Computed values

| crystal | symmetry | functional | remark | minimum optical phonon frequency ω<sub>min</sub> at the Γ point (imaginary modes negative) [cm⁻¹] |
|---|---|---|---|---|
| MgPtIn | F-43m | DFT-PBEsol | - | 142.1 |
| TaRuGe | P-6m2 | GAM | - | 102.7 |
| Sr2Au3Al6 | P-62m | PET-OMAD-S (machine-learned potential) | - | 63.45 |
| Zr<sub>5</sub>VRu<sub>4</sub> | P4/mmm | DFT-PBEsol | not the ground state; doubtful | 54.22 |
| Sr<sub>2</sub>CuO<sub>2</sub>ClBr | I4mm | MACE-MPA-0 (machine-learned potential) | - | 68.68 |
| Lu<sub>2</sub>O<sub>2</sub>Se | P6<sub>3</sub>/mmc | MACE-MPA-0 (machine-learned potential) | - | 51.52 |
| Ga<sub>2</sub>Al<sub>3</sub>O<sub>8</sub> | C2/m | MACE-MPA-0 (machine-learned potential) | - | 147.9 |
| VTaC<sub>2</sub> | C2/m | PET-MAD-S 1.6 (machine-learned potential) | - | 56.92 |
| Ru<sub>4</sub>PdSi<sub>5</sub> | P4/mmm | DFT-PBEsol | - | 58.04 |
| Pd<sub>8</sub>InGa<sub>2</sub> | Immm | PET-OMAD-S (machine-learned potential) | - | 78.61 |
| In<sub>5</sub>As<sub>3</sub>Sb<sub>2</sub> | C2/m | DFT-PBEsol | - | 35.77 |
| ScGeTe | P4/nmm | DFT-PBEsol | - | 78.73 |
| WPt5 | Cmmm | EAM (force field) | - | 77.71 |
| RhTeBr | C2/m | rVV10 | - | 72.42 |
| Au<sub>5</sub>Ag<sub>2</sub> | C2/c | DFT-PBEsol | - | 48.61 |
| BiSbSeTe<sub>2</sub> | R-3m | rVV10 | - | 17.84 |
| V<sub>2</sub>IrC | R3m | DFT-PBEsol | - | 114.8 |
| VRh<sub>5</sub> | Cmmm | SevenNet-l3i5 (machine-learned potential) | - | 82.85 |
| Zr<sub>3</sub>CAs | Cmcm | DFT-PBEsol | - | 117.0 |
| Ti<sub>3</sub>VCo<sub>4</sub> | P4/mmm | DFT-PBEsol | - | 88.15 |
| Pb<sub>3</sub>SnSSe<sub>3</sub> | Cm | DFT-PBEsol | doubtful: it relaxed to a cell whose proportions differ from the given one's by over 8% | 40.70 |
| Sc2Se2Te | Immm | PET-OMAD-S (machine-learned potential) | - | 45.08 |
| LaYO2 | R-3m | MACE-MPA-0 (machine-learned potential) | - | 89.88 |
| Nb5W4 | I4/mmm | DFT-PBEsol | - | 111.0 |